According to HSE06, YHSe (P-6m2) has a calculated minimum direct energy gap of 2.74 eV.
At the HSE06 level, Ba2VO4 (P21/c) shows a calculated bandgap of 2.53 eV.
According to an optimally tuned hybrid (PBE-based), Cd4TeSe3 (P-43m) has a SR exact-exchange weight from optimal tuning of 32.8 % and a mean-square spread of the Wannier orbital chosen for optimal tuning of 3.01 Å².
At the r2SCAN+rVV10 level, Cs3ZnBr5 (I4/mcm) shows a bulk modulus B of 14 GPa.
According to r2SCAN, Zn2AlO2N (Cc) has a calculated bandgap of 2.23 eV.
At the HSE06 level, CdC4HO4N3·2H2O (P2_1/c) shows a calculated minimum direct energy gap of 5.25 eV.
At the r2SCAN level, TiNi3Al2 (P-3m1) shows a total magnetic moment per atom of 0.00 Bohr magnetons per atom.
According to G0W0 from r2SCAN, mullite-type Bi2Ga4O9 has a calculated Eg,dir − Eg (G0W0, no excitonic effects) of 0.03 eV.
According to r2SCAN, P as a dilute alloying solute in HfAl4C4 (P-3m1) has an enthalpy of solution of P substituting for C of -0.56 eV, a ΔH_sol(P on C site) at saturation of 0.55 eV and a change in supercell volume on replacing one carbon atom with phosphorus of 12.0 Å³.
According to r2SCAN+U, W7Sb(P2O7)8 (P-1) has a mass density of 4.42 g/cc and an energy relative to competing phases of 15 meV atom⁻¹.
At the a learned potential, harmonic, on a structure that the potential relaxed and DFT didn't level, In3AsO7 (C222_1) shows a lowest Γ-point optical phonon frequency from a machine-learned potential (negative if imaginary) of 49 cm-1, a MLIP highest zone-center phonon frequency without the non-analytical correction of 903 cm-1, a MLIP-predicted frequency of the softest cell-doubling mode (negative for an unstable mode) of -71 cm-1, an imaginary soft-mode frequency from an ML potential (most negative value, 0 if none) of -71 cm-1 and a phonon ω_max (MLIP) of 903 cm-1.
According to r2SCAN, over all directions, MgGeP2 (I-42d) has a CBM effective mass of 0.48 mₑ.